formula  symmetry  case  method  remark  result
AlAs₃In₃Sb  Pmm2  on the lattice of In3AlSbP3  r2SCAN  -  lowest Γ-point phonon frequency excluding acoustic modes (imaginary reported as negative) 45.08 cm⁻¹
ordered CaS₀.₂₅Se₀.₇₅  P4/mmm  -  PBEsol  -  lowest Γ-point phonon frequency excluding acoustic modes (imaginary reported as negative) 63.33 cm⁻¹; κl,avg (300 K) 11.24 W/m·K; κL perpendicular to c at 300 K 12.64 W/m·K; lattice thermal conductivity κL along c at 300 K 8.445 W/m·K; κl,avg (300 K, no isotope scattering) 11.91 W/m·K
As₂STe₂  R3̄m  -  PET-MAD-S 1.6+D3(BJ) (machine-learned potential)  -  lowest Γ-point phonon frequency excluding acoustic modes (imaginary reported as negative) -29.14 cm⁻¹
Ta3Cu  P4/mmm  -  r2SCAN  -  lowest Γ-point phonon frequency excluding acoustic modes (imaginary reported as negative) 110.6 cm⁻¹
Al₄As₄InSb  Imm2  -  r2SCAN  -  lowest Γ-point phonon frequency excluding acoustic modes (imaginary reported as negative) 54.60 cm⁻¹; κl,avg (300 K) 25.33 W/m·K; κl,avg (300 K, no isotope scattering) 25.52 W/m·K
Co-Fe-Zn compound Co₂FeZn  P4/mmm  -  HSE06  doubtful: it relaxed to a cell whose proportions differ from the given one's by over 8%  lowest Γ-point phonon frequency excluding acoustic modes (imaginary reported as negative) 100.3 cm⁻¹
TiRhCu  C2/c  +4.5% biaxial strain in the (010) plane, other dimensions held  HSE06  -  lowest Γ-point phonon frequency excluding acoustic modes (imaginary reported as negative) 38.87 cm⁻¹
ordered BBr₀.₅I₂.₅  Pm  at 6 GPa  rVV10  -  lowest Γ-point phonon frequency excluding acoustic modes (imaginary reported as negative) 50.41 cm⁻¹
iridium tantalum oxide IrTaO₄  I4₁md  -  PBEsol  -  lowest Γ-point phonon frequency excluding acoustic modes (imaginary reported as negative) 118.8 cm⁻¹
BeZn2Te3  P3m1  at 2 GPa  PET-MAD-S 1.6+D3(BJ) (machine-learned potential)  -  lowest Γ-point phonon frequency excluding acoustic modes (imaginary reported as negative) 42.23 cm⁻¹
Zn-Pd-Cu compound ZnPd₂Cu  Fm3̄m  -1.6% biaxial strain in the (110) plane  r2SCAN  -  lowest Γ-point phonon frequency excluding acoustic modes (imaginary reported as negative) 156.2 cm⁻¹
Sc2HfInC  P4/mmm  +0.5% uniaxial strain along [110]  MACE-MPA-0 (machine-learned potential)  -  lowest Γ-point phonon frequency excluding acoustic modes (imaginary reported as negative) 84.67 cm⁻¹
YPd2Al3  P6/mmm  +3% biaxial strain in the (10-10) plane  PBEsol  -  lowest Γ-point phonon frequency excluding acoustic modes (imaginary reported as negative) 107.7 cm⁻¹
SrAgPO4  I-4  -  r2SCAN  -  lowest Γ-point phonon frequency excluding acoustic modes (imaginary reported as negative) 36.19 cm⁻¹; average high-frequency dielectric constant 2.624; n_avg (long-wavelength limit, mean over directions) 1.620; ne − no -0.022
Hf-Sc-Zn compound HfScZn₂  Fm3̄m  on the lattice of HfTiZn2  HSE06  -  lowest Γ-point phonon frequency excluding acoustic modes (imaginary reported as negative) 167.9 cm⁻¹
gallium telluride Ga₂Te₅  I4/m  -  HSE06  -  lowest Γ-point phonon frequency excluding acoustic modes (imaginary reported as negative) 64.25 cm⁻¹
Mg-Zr-Al compound Mg₃Zr₄Al  P4/mmm  -  MACE-MPA-0 (machine-learned potential)  -  lowest Γ-point phonon frequency excluding acoustic modes (imaginary reported as negative) 85.32 cm⁻¹
silver cadmium tin telluride Ag₂CdSnTe₄  I4̄2m  -  PET-MAD-S 1.6+D3(BJ) (machine-learned potential)  -  lowest Γ-point phonon frequency excluding acoustic modes (imaginary reported as negative) 25.60 cm⁻¹
Zr-Al compound ZrAl₂  P6/mmm  -4.5% uniaxial strain along [1-100], other dimensions held  r2SCAN  -  lowest Γ-point phonon frequency excluding acoustic modes (imaginary reported as negative) 151.8 cm⁻¹
tungsten vanadium nitride WV₃N₄  P3m1  -  PBEsol  -  lowest Γ-point phonon frequency excluding acoustic modes (imaginary reported as negative) 55.43 cm⁻¹; phonon contribution to the c-axis resistivity at 300 K 116.2 μΩ-cm; e-ph coupling constant 0.812
magnesium indium nitride Mg₆In₂N  P4/mmm  -  HSE06  -  lowest Γ-point phonon frequency excluding acoustic modes (imaginary reported as negative) 83.34 cm⁻¹
manganese zinc gallium germanide Mn₄Zn₃GaGe₄  Amm2  -  PBEsol  -  lowest Γ-point phonon frequency excluding acoustic modes (imaginary reported as negative) 90.07 cm⁻¹
La2Ni3Ga  P-6m2  -  SevenNet-l3i5 (machine-learned potential)  -  lowest Γ-point phonon frequency excluding acoustic modes (imaginary reported as negative) 55.97 cm⁻¹
rhombohedral β-CCuNS  -  -1% uniaxial strain along [11-20]  r2SCAN  -  lowest Γ-point phonon frequency excluding acoustic modes (imaginary reported as negative) 119.9 cm⁻¹; average high-frequency dielectric constant 4.612; n_avg (long-wavelength limit, mean over directions) 2.148
magnesium yttrium scandium arsenide MgY₂ScAs  P4/mmm  -  HSE06  -  lowest Γ-point phonon frequency excluding acoustic modes (imaginary reported as negative) 72.64 cm⁻¹
HP1-SiS2  P21/c  at 2 GPa  rVV10  -  lowest Γ-point phonon frequency excluding acoustic modes (imaginary reported as negative) 89.87 cm⁻¹
Ba-Pd-Li compound Ba₂PdLi  R3m  on the lattice of Ba2NiLi  r2SCAN  doubtful: differences from other cells or methods may come from unequal k-meshes, smearings or other settings  lowest Γ-point phonon frequency excluding acoustic modes (imaginary reported as negative) 44.02 cm⁻¹
zirconium tin oxide ZrSn₂O₆  P3̄1m  on the lattice of ZrGe2O6  r2SCAN  -  lowest Γ-point phonon frequency excluding acoustic modes (imaginary reported as negative) 72.45 cm⁻¹
scandium cobalt iridium boride ScCoIr₂B₂  Cccm  -  PET-OMat-S (machine-learned potential)  -  lowest Γ-point phonon frequency excluding acoustic modes (imaginary reported as negative) 40.75 cm⁻¹
CaRuO4  I41/a  +0.5% biaxial strain in the (001) plane  PBEsol  -  lowest Γ-point phonon frequency excluding acoustic modes (imaginary reported as negative) 49.93 cm⁻¹
Al₄GaP₄Sb  R3m  -  r2SCAN  -  lowest Γ-point phonon frequency excluding acoustic modes (imaginary reported as negative) 49.59 cm⁻¹
In-Y-Sc-Al compound InYScAl  F4̄3m  -  PBEsol  -  lowest Γ-point phonon frequency excluding acoustic modes (imaginary reported as negative) 153.4 cm⁻¹